First-principles data

TiCo8 (I4/mmm) was studied in PET-OMat-S (machine-learned potential), where its elastic constant C44 equals 116.1 GPa, its isotropic Poisson ratio (VRH) equals 0.306, its polycrystalline longitudinal elastic wave velocity v_l equals 5.800 km s⁻¹, its polycrystalline shear wave velocity equals 3.066 km s⁻¹ and its Debye temperature (elastic) equals 454.9 K.
RhSnF6 (R-3) was studied in SevenNet-l3i5 (machine-learned potential), where its elastic constant C44 equals 40.06 GPa, its isotropic Poisson ratio (VRH) equals 0.255, its polycrystalline longitudinal elastic wave velocity v_l equals 3.732 km s⁻¹, its polycrystalline shear wave velocity equals 2.139 km s⁻¹ and its Debye temperature (elastic) equals 292.7 K.
SrCaSTe (R3m) was studied in PET-MAD-S 1.6+D3(BJ) (machine-learned potential), where its elastic constant C44 equals 39.04 GPa, its isotropic Poisson ratio (VRH) equals 0.240, its polycrystalline longitudinal elastic wave velocity v_l equals 4.609 km s⁻¹, its polycrystalline shear wave velocity equals 2.696 km s⁻¹ and its Debye temperature (elastic) equals 288.9 K.
Within MACE-MPA-0 (machine-learned potential), NbCrMo2N4 (P-3m1) is found to have an elastic constant C44 of 152.4 GPa, an isotropic Poisson ratio (VRH) of 0.306, a polycrystalline longitudinal elastic wave velocity v_l of 8.626 km s⁻¹, a polycrystalline shear wave velocity of 4.561 km s⁻¹ and a Debye temperature (elastic) of 707.4 K.
Within PET-MAD-S 1.6 (machine-learned potential), CdPdCs2Br6 (I4/mmm) is found to have an elastic constant C44 of 5.50 GPa, an isotropic Poisson ratio (VRH) of 0.258, a polycrystalline longitudinal elastic wave velocity v_l of 2.412 km s⁻¹, a polycrystalline shear wave velocity of 1.378 km s⁻¹ and a Debye temperature (elastic) of 141.8 K.
Within MACE-MPA-0 (machine-learned potential), AgCo2Mg6 (P-3m1) is found to have an elastic constant C44 of 17.12 GPa, an isotropic Poisson ratio (VRH) of 0.336, a polycrystalline longitudinal elastic wave velocity v_l of 4.735 km s⁻¹, a polycrystalline shear wave velocity of 2.355 km s⁻¹ and a Debye temperature (elastic) of 303.8 K.
Within PET-MAD-S 1.6 (machine-learned potential), AuPd2Nb (R-3m) (at the lattice parameters of VPd2Au) is found to have an elastic constant C44 of 44.74 GPa, an isotropic Poisson ratio (VRH) of 0.433, a polycrystalline longitudinal elastic wave velocity v_l of 4.050 km s⁻¹, a polycrystalline shear wave velocity of 1.395 km s⁻¹ and a Debye temperature (elastic) of 189.7 K.
Mn4CrNb5 (P4/mmm) was studied in PET-OMat-S (machine-learned potential), where its elastic constant C44 equals 59.26 GPa, its isotropic Poisson ratio (VRH) equals 0.326, its polycrystalline longitudinal elastic wave velocity v_l equals 6.103 km s⁻¹, its polycrystalline shear wave velocity equals 3.100 km s⁻¹ and its Debye temperature (elastic) equals 423.4 K.